Ga₃O₃Sc (C2/m) / DFT (r2SCAN) / total magnetic moment per atom 0.00 μB per atom
gamma-CuI (F4̄3m), (331) face / DFT (r2SCAN) / surface energy per unit area 0.19 J/m²
LaCoInO5 (R-3) / r2SCAN+U (remark: the magnetic order is undecided) / maximum on-site magnetic moment 1.12 μ_B / magnetization 0.12 T / FM stabilisation energy against the most favourable competing order 0.0 meV per magnetic atom
La₃MnN₅ (I4/mcm), (101) face / DFT (r2SCAN) / vacuum work function 3.13 eV